Calculated properties

| Compound | Symmetry | System | Method | Remark | Result |
|---|---|---|---|---|---|
| ordered CuAl<sub>0.25</sub>Ga<sub>0.75</sub>Se<sub>0.5</sub>Te<sub>1.5</sub> | P1, No. 1 | - | N12 | doubtful: it includes the strain energy of another functional's geometry | E<sub>mix</sub> (ref. Cu<sub>2</sub>Ga<sub>2</sub>SeTe<sub>3</sub> and Cu<sub>2</sub>Al<sub>2</sub>SeTe<sub>3</sub>, both Cm) 0.815 meV per atom |
| BaYCuNiO<sub>5</sub> | P4mm, No. 99 | neutral Y vacancy defect, 36-atom cell | N12 | - | mean density of states in a window of roughly ±0.4 eV centred on E<sub>F</sub> 0.449 states/eV per atom |
| monoclinic ZrO<sub>2</sub> | - | Zr-site Ru, 25% Ru | r²SCAN+SOC | - | theoretical highest occupied to lowest unoccupied eigenvalue gap 0.177 eV |
| Sc<sub>2</sub>C<sub>3</sub>N<sub>6</sub> | R-3c, No. 167 | Sc-site Ti, 1 in 8 | TASK | - | net μ<sub>spin</sub> per cell 1.002 Bohr magnetons; largest on-site spin moment 0.941 Bohr magnetons |